Simulation summary

At the DD-r2SCAN + one-dimensional multiphonon theory with HSE06 coupling level, S$_\text{C}$ in 4H-silicon carbide (hexagonal C site, spin moment 0 μB in charge state +2 and 1 μB in charge state +1) (remark: from an extrapolated curve; near or past the s-wave limit, so it only shows fast capture; such values missed their lab check badly, and real capture can be far faster) shows an electron capture cross section by direct multiphonon emission at 300 K for the defect in charge state +2 of 1.2e-13 cm². According to HISS + one-dimensional multiphonon theory with HSE06 coupling, Ta$_\text{Hf}$ in HfO$_{2}$ (hafnium oxide) in Pca2$_{1}$ (spin-polarized, total moment 0 μB at charge state -3 and 1 μB at charge state -4) (remark: the repulsion is overstated; such values missed their lab check badly, and real capture can be far faster) has an electron capture cross section by direct multiphonon emission at 300 K for the defect in charge state -3 of 6.8e-20 cm². At the DD-r2SCAN + one-dimensional multiphonon theory with HSE06 coupling level, Be$_\text{C}$ in C (carbon) in Fd$\bar{3}$m (spin-polarized, total moment 2 μB at charge state 0 and 1 μB at charge state -1) (remark: the spin is unsure; the carrier changes its orbital on the way; from an extrapolated curve; other routes probably dominate; such values missed their lab check badly, and real capture can be far faster) shows a direct multiphonon hole capture cross-section at 300 K, charge state -1 of 4.6e-16 cm². According to DD-r2SCAN + one-dimensional multiphonon theory with HSE06 coupling, Pt$_\text{i}$ in beta-silicon nitride (spin-polarized, total moment 1 μB at charge state +1 and 0 μB at charge state 0) (remark: the carrier changes its orbital on the way; one vibration describes it poorly; from an extrapolated curve; other routes probably dominate; depends on where the coupling is taken; such values missed their lab check badly, and real capture can be far faster) has a direct multiphonon hole capture cross-section at 300 K, charge state 0 of 7.9e-22 cm². According to HSE06 + one-dimensional multiphonon theory, Ir on Si's site in α-quartz SiO2 in P3221 (net spin 0 μB at charge +1 and 1 μB at charge 0, in a metastable form at charge 0) (remark: such values missed their lab check badly, and real capture can be far faster) has a direct multiphonon hole capture cross-section at 300 K, charge state 0 of 9.9e-19 cm², a direct multiphonon hole capture cross-section at 150 K, charge state 0 of 6.3e-19 cm², a direct multiphonon hole capture cross-section at 450 K, charge state 0 of 1.9e-18 cm², a nonradiative hole capture coefficient at 300 K, direct multiphonon emission, for a centre initially in charge state 0 of 5.6e-12 cm³/s and an activation energy of the hole capture cross section near 300 K for charge state 0 of 0.03 eV. According to HSE06 + one-dimensional multiphonon theory, the V$_\text{N}$–Ca$_\text{Ga}$ pair in hexagonal gallium nitride (spin-polarized, total moment 0 μB at charge state +2 and 1 μB at charge state +1) (remark: such values missed their lab check badly, and real capture can be far faster) has a direct multiphonon hole capture cross-section at 300 K, charge state +1 of 4.2e-17 cm², a direct multiphonon hole capture cross-section at 150 K, charge state +1 of 9.9e-18 cm², a direct multiphonon hole capture cross-section at 450 K, charge state +1 of 7.3e-17 cm², a nonradiative hole capture coefficient at 300 K, direct multiphonon emission, for a centre initially in charge state +1 of 4.2e-10 cm³/s and an activation energy of the hole capture cross section near 300 K for charge state +1 of 0.04 eV. At the HSE06 + one-dimensional multiphonon theory level, Sb on Ga's site in InGaZnO4 in P2/m (with its cations ordered, net spin 0 μB at charge +2 and 1 μB at charge +1) (remark: one charge is never the lowest (negative U); from an extrapolated curve; near or past the s-wave limit, so it only shows fast capture; such values missed their lab check badly, and real capture can be far faster) shows an electron capture cross section by direct multiphonon emission at 300 K for the defect in charge state +2 of 2.3e-13 cm², an electron capture cross section by direct multiphonon emission at 150 K for the defect in charge state +2 of 7e-14 cm², an electron capture cross section by direct multiphonon emission at 450 K for the defect in charge state +2 of 3.9e-13 cm², a direct multiphonon rate coefficient for electron capture at T = 300 K into the defect with initial charge q = +2 of 5.4e-06 cm³/s and an apparent activation energy for thermally activated electron capture, from σ$_{n}$(T) near 300 K, capture at charge +2 of 0.04 eV. At the r2SCAN + one-dimensional multiphonon theory with HSE06 coupling level, the V$_\text{O}$–V$_\text{O}$ pair in monoclinic gallium oxide (at O sites with 3 Ga neighbors (average 1.91 Å) and 3 Ga neighbors (average 1.87 Å), spin moment 1 μB in the +1 charge state and 0 μB in the 0 charge state, with the 0 charge state in a metastable structure) (remark: one charge is never the lowest (negative U); the host also self-traps holes; such values missed their lab check badly, and real capture can be far faster) shows a direct multiphonon hole capture cross-section at 300 K, charge state 0 of 2.7e-20 cm². At the HISS + one-dimensional multiphonon theory with HSE06 coupling level, Co$_\text{Hf}$ in HfZrO$_{4}$ (HZO) in Pc (overall spin moment 2 μB when the defect charge is +1, 3 μB when it is 0, metastable arrangement when it is 0) (remark: the same atoms are lower as another defect; a lower electronic state was found; the host also self-traps holes; from an extrapolated curve; such values missed their lab check badly, and real capture can be far faster) shows a direct multiphonon hole capture cross-section at 300 K, charge state 0 of 5.3e-15 cm². At the r2SCAN + one-dimensional multiphonon theory with HSE06 coupling level, the C$_\text{i}$–Ga$_\text{Si}$ pair in silicon-I (overall spin moment 1 μB when the defect charge is 0, 0 μB when it is -1, metastable arrangement when it is 0) (remark: from an extrapolated curve; other routes probably dominate; such values missed their lab check badly, and real capture can be far faster) shows a direct multiphonon hole capture cross-section at 300 K, charge state -1 of 2e-18 cm².